First-principles data

According to r2SCAN, ZrTi5Al3 (P63/mcm) has a density of states at the Fermi energy of 1.02 per eV per atom.